DFT results

| Compound | Symmetry | Case | Method | Magnetic moment per atom [μ_B/atom] |
|---|---|---|---|---|
| cubic Co4Mn3CaO12 | Im-3 | - | r2SCAN meta-GGA | 0.95 |
| rhombohedral Tl2PrLi | R-3m | - | DFT (PBE) | 0.00 |
| Fe2Co3Pt3 | P4mm | +0.5% uniaxial strain along [100] | DFT-LDA | 1.42 |
| tetragonal VPbO2Se | P4/mmm | on the lattice of PbZrO2Se | DFT (PBEsol) | 0.20 |
| Li2FeTe2 | P-4m2 | spins alternating (100) planes | DFT (PBE) | 0.00 |
| trigonal Mn2CaAs2 | P-3m1 | - | DFT (PBE) | 0.00 |
| Cs6FeNiO5 | Cm | - | r2SCAN meta-GGA | 0.15 |
| orthorhombic Cr6B2Sn5 | Amm2 | - | DFT (PBE) | 0.00 |